FePdSi4 in R-3m, point defect V_Pd^×, 24-atom cell, from the pure elements by DFT (LDA) (remark: doubtful: it includes the strain energy of another functional's geometry) => formation energy 3.05 eV
HfZr2N3 in P-3m1, point defect V_N^× (site 2 of 4), 36-atom cell, from the pure elements by MACE-MPA-0 (machine-learned potential) => formation energy 3.10 eV
BaSrCa8 in P4/m, point defect H_i^×, 30-atom cell, from the pure elements by PET-MAD-S 1.6 (machine-learned potential) => formation energy -0.66 eV
ilmenite-type LiTaO3 in R-3, point defect Ta_i^×, 40-atom cell, from the pure elements by MACE-MPA-0 (machine-learned potential) => formation energy 2.97 eV
alpha-Si3N4 in P31c, neutral N vacancy (site 2 of 4), 28-atom cell, N-rich by PET-OMat-S (machine-learned potential) => formation energy 4.85 eV
InGa2N3 in Cm, point defect V_Ga^× (site 1 of 4), 24-atom cell, from the pure elements by DFT-PBE (remark: doubtful: it includes the strain energy of another functional's geometry) => formation energy 6.99 eV
Ti2NbMoN4 in P3m1, point defect Ti_Mo^×, 32-atom cell, from the pure elements by PET-MAD-S 1.6 (machine-learned potential) => formation energy -3.01 eV
YNbC2 in R-3m, point defect Nb_Y^×, 28-atom cell, from the pure elements by DFT-PBEsol (remark: doubtful: it includes the strain energy of another functional's geometry) => formation energy 0.14 eV
Sn3Si3Ge10 in Imm2, neutral H interstitial, 32-atom cell, from the pure elements by PW91 (remark: doubtful: it includes the strain energy of another functional's geometry) => formation energy 1.09 eV
KLiBi2O6 in R3, point defect Bi_i^×, 30-atom cell, from the pure elements by PET-OMat-S (machine-learned potential) => formation energy -2.84 eV
TiSiC2 in R3m, point defect C_i^×, 28-atom cell, from the pure elements by rev-vdW-DF2 (remark: doubtful: it includes the strain energy of another functional's geometry) => formation energy 2.65 eV
zinc-blende GaSb in F-43m, neutral Sb vacancy, 32-atom cell, Ga-rich by DFT-PBEsol (remark: doubtful: it includes the strain energy of another functional's geometry) => formation energy 2.71 eV
Au2In3Sn in R3m, neutral Au-on-Sn antisite, 24-atom cell, from the pure elements by PET-OMAD-S (machine-learned potential) => formation energy 0.29 eV
Zr2Ti3 in Cm, point defect V_Ti^× (site 4 of 6), 30-atom cell, Ti-rich by DFT-PBEsol => formation energy 1.90 eV
wurtzite MgTe in P63mc, neutral Te vacancy, 36-atom cell, Mg-rich by LAK (remark: doubtful: it includes the strain energy of another functional's geometry) => formation energy 2.06 eV
LaScH4 in R-3m, point defect V_Sc^×, 24-atom cell, from the pure elements by DFT (LDA) (remark: doubtful: it includes the strain energy of another functional's geometry) => formation energy 3.76 eV
Sn2S3Se in P3m1, point defect V_S^× (site 1 of 3), 24-atom cell, from the pure elements by PET-MAD-S 1.6+D3(BJ) (machine-learned potential) => formation energy 2.19 eV
Sc2InAlN4 in P2/m, point defect Sc_In^×, 32-atom cell, from the pure elements by DFT-PBEsol => formation energy -4.63 eV
CSi5 in P-6m2, point defect V_Si^× (site 4 of 5), 36-atom cell, C-rich by LAK (remark: doubtful: it includes the strain energy of another functional's geometry) => formation energy 3.05 eV
W2C in Pbcn, neutral C vacancy, 24-atom cell, W-rich by DFT-PBEsol => formation energy 0.37 eV
ZrCl3 in P6_3/mcm, point defect V_Zr^×, 24-atom cell, Zr-rich by PET-OMat-S (machine-learned potential) (remark: doubtful: it includes the strain energy of another functional's geometry) => formation energy 0.87 eV
Ga2AlAs3 in Imm2, point defect Al_Ga^×, 30-atom cell, from the pure elements by PBE+D3 (remark: doubtful: it includes the strain energy of another functional's geometry) => formation energy -0.28 eV
GeSiC2 in R3m, point defect Cu_i^×, 28-atom cell, from the pure elements by revTPSS (remark: doubtful: it includes the strain energy of another functional's geometry) => formation energy 3.99 eV
PtPdSe2S2 in P-1, point defect S_Se^× (next to 2 Pd and 1 Se), 24-atom cell, from the pure elements by MACE-MPA-0 (machine-learned potential) (remark: doubtful: it includes the strain energy of another functional's geometry) => formation energy 0.02 eV